First-principles data

SOGGA gives Co3Al2Ge2 (space group Immm) (-1% biaxial strain in the (100) plane) a theoretical energy band gap of 0.00 eV. DFT-HSE06 gives CsRb2TcO4 (space group I-4) a lowest Γ-point phonon frequency excluding acoustic modes (imaginary reported as negative) of 46.69 cm^-1. SOGGA predicts that ordered PbS0.8Te0.2 (space group R-3m) ((11-20) biaxial strain, ε = -1%) has a theoretical energy band gap of 0.25 eV. PET-MAD-S 1.6 (machine-learned potential) gives SrCaAu2P2 (space group P-3m1) a lowest Γ-point phonon frequency excluding acoustic modes (imaginary reported as negative) of 57.32 cm^-1. DFT-PBEsol gives ScTl2InCl6 (space group R3) (+1.5% uniaxial strain along [1-100]) a ΔE vs. the undeformed cell of 0.185 meV atom⁻¹ and a uniaxial stress σ (positive in tension) of 0.132 GPa. PET-OMat-S (machine-learned potential) gives TiWMoIr (space group F-43m) a bulk modulus of 244 GPa. DFT-PBEsol gives Al5P2AsSb2 (space group R3m) a theoretical smallest valence-to-conduction band gap at the same k-point of 0.452 eV. DFT-r2SCAN predicts that HfIr2In (space group I4/mmm) has a density of electronic states g(E) within roughly 0.2 eV on either side of the Fermi level of 0.211 states/eV per atom, an average v_F of 9.318 10⁵ m/s, an intraband plasma frequency ω_p (isotropic average) of 5.402 eV, an ab-plane unscreened plasma frequency of 2.404 eV, a bare c-axis plasma frequency ω_p,c of 8.716 eV and an orientation-averaged ρλ product of 16.01 10⁻¹⁶ Ω m². PET-OMat-S (machine-learned potential) gives ordered In0.8Ga0.2P0.6Sb0.4 (space group Imm2) an E_f of -0.16 eV/atom. DFT-PBEsol predicts that SrYAgTe3 (space group Cmcm) (on the lattice of BaYAgTe3) (remark: doubtful) has a relative permittivity ε_r (electronic contribution, averaged over directions) of 9.365 and a polarization-averaged long-wavelength refractive index of 3.060. DFT-r2SCAN gives Ti3RuZnCd (space group I4/mmm) an E_f of -0.29 eV/atom. DFT-PBEsol gives Sr3OS2 (space group P-3m1) (remark: without LO-TO splitting) a highest phonon wavenumber at q = 0 (without LO–TO splitting) of 330 cm^-1. DFT-r2SCAN gives YAlF6 (space group Fm-3m) a lowest Γ-point phonon frequency excluding acoustic modes (imaginary reported as negative) of -25.47 cm^-1, a relative permittivity ε_r (electronic contribution, averaged over directions) of 1.887, a polarization-averaged long-wavelength refractive index of 1.374 and a linear birefringence (e-ray index minus o-ray index) of 0.000. DFT-r2SCAN predicts that BaAgIn6 (space group P4/mmm) has a mean atomic volume of 27.8 Å³ per atom. DFT-r2SCAN predicts that Na2TiCrTe4 (space group P2/m) has a mean atomic volume of 26.9 Å³ per atom. PET-OMat-S (machine-learned potential) gives CsH2SI (space group Pmma) (remark: doubtful: it relaxed to a cell whose proportions differ from the given one's by over 8%) a G_Hill of 1.95 GPa, a modulus of elasticity (Hill average) of 5.30 GPa, a ν_VRH of 0.358, a longitudinal wave speed c_L in a polycrystal of 1.866 km s⁻¹, a v_t (polycrystal) of 0.877 km s⁻¹ and a Debye characteristic temperature from elastic data of 87.05 K. DFT-r2SCAN predicts that Ca2Pt2Cd (space group Immm) has a bulk resistivity at room temperature of 10.8 μΩ-cm. DFT (LDA) predicts that ZrTa2Ge2Si4 (space group C222) has a density of electronic states g(E) within roughly 0.2 eV on either side of the Fermi level of 0.220 states/eV per atom. r2SCAN0+SOC predicts that ordered Rb0.5K0.5Br (space group R-3m) has a theoretical energy band gap of 6.37 eV. GW (G0W0@HSE06) gives NaGaSi (space group P6_3/mmc) a theoretical smallest valence-to-conduction band gap at the same k-point of 0.968 eV. DFT (LDA) gives TiNiSi (space group C2/m) (remark: doubtful: it includes the strain energy of another functional's geometry) an E_f of -0.77 eV/atom. DFT-r2SCAN gives MoV2TaC4 (space group R3m) a mean atomic volume of 9.9 Å³ per atom. DFT-HSE06 gives Ti2AgNiAl2 (space group P-6m2) a theoretical energy band gap of 0.00 eV. r2SCAN-L predicts that LaPdNiP2 (space group I-4m2) has a mean atomic volume of 16.7 Å³ per atom.